DFT results

| crystal | system | functional | remark | result |
|---|---|---|---|---|
| hydroxyl-covered monoclinic HfO₂(1̄11) with OH densities of 2.3 nm⁻² (terminal) and 2.3 nm⁻² (bridging) | surface Hf atom (bonded to 7 O, and to F of the adsorbate; 1.9 Å below the adsorbate-free surface's top heavy atom) beside intact adsorbed WF6, at a coverage of 0.76/nm² | r²SCAN ΔSCF on r²SCAN+rVV10 geometries | its lab check passed, but had no case like this; less sure for a transition metal in a compound | core-level Hf 4f7/2 binding-energy shift (relative to the substrate's own line) 0.43 eV; initial-state part of the Hf 4f7/2 shift (relative to the substrate's own line) 0.31 eV; final-state (screening) part of the Hf 4f7/2 shift (relative to the substrate's own line) 0.12 eV |
| (0001)-oriented β-Si₃N₄ with surface concentrations of 6.0 × 10¹⁴ OH/cm² and 6.0 × 10¹⁴ NH/cm² | Hf atom (in C8H25HfN4; bonded to 4 N, and to O of the surface) of reacted Hf(NMe2)4 (turned into C8H25HfN4 (with H from the slab, on O)), at a coverage of 0.67/nm² | r²SCAN ΔSCF on r²SCAN+rVV10 geometries | not checked against measurements; the surface is metastable, as it has a lower form; other products may be lower; less sure for a transition metal in a compound | core-level Hf 4f7/2 binding-energy shift (relative to Hf bonded to 4 N in gaseous Hf(NMe2)4) 0.46 eV; initial-state part of the Hf 4f7/2 shift (relative to Hf bonded to 4 N in gaseous Hf(NMe2)4) 1.25 eV; final-state (screening) part of the Hf 4f7/2 shift (relative to Hf bonded to 4 N in gaseous Hf(NMe2)4) -0.79 eV |
| clean Ru(0001) surface | Hf atom (bonded to 3 N and 5 C) of intact adsorbed HfCp(NMe2)3, at a coverage of 0.99/nm² | PBEsol ΔSCF on r²SCAN+rVV10 geometries | not checked against measurements; less sure for a transition metal in a compound | core-level Hf 4f7/2 binding-energy shift (relative to Hf bonded to 3 N and 5 C in gaseous HfCp(NMe2)3, after adding the adsorbate-free surface's work function) 0.60 eV |
| pristine surface of amorphous InGaZnO₄ | Hf atom (bonded to 4 N, and to 2 O of the surface) of intact adsorbed Hf(NMe2)4, at a coverage of 0.86/nm² | r²SCAN ΔSCF on r²SCAN+rVV10 geometries | not checked against measurements; one small patch, and a learned potential made the glass; partly dissociated, with a bond stretched by over 18%; less sure for a transition metal in a compound | core-level Hf 4f7/2 binding-energy shift (relative to Hf bonded to 4 N in gaseous Hf(NMe2)4) 2.11 eV; initial-state part of the Hf 4f7/2 shift (relative to Hf bonded to 4 N in gaseous Hf(NMe2)4) 3.03 eV; final-state (screening) part of the Hf 4f7/2 shift (relative to Hf bonded to 4 N in gaseous Hf(NMe2)4) -0.92 eV |